Computed values

When the reaction O-H* + SiH3Cl → O-SiH3* + HCl on amorphous SiO2 with 4.1 OH per 100 Å² of surface (1.45 nm² cell) is calculated with r2SCAN+rVV10 (remark: one patch of a glass that a learned potential made; the reference surface relaxed to a lower form; the slab has a lower form), the length of the new Si-O bond in the product is 1.63 Å.